DFT results

formula	system	method	remark	transition level below conduction band (0/-1) [eV]	transition level below conduction band (-1/-2) [eV]	transition level above valence band (0/-1) [eV]	transition level above valence band (-1/-2) [eV]
oxygen interstitial in a-InGaZnO₄	at a site where it rests at charge 0 as a peroxide ion, with O bonded to Ga at 1.86 Å, Ga at 2.25 Å, and O bonded to Zn at 1.92 Å	HSE	a learned potential made the glass; not checked against measurements, and a related check on crystals missed; a single hole may be bound too weakly; one site in one model; includes a lasting rearrangement of the glass	1.22	1.32	1.27	1.16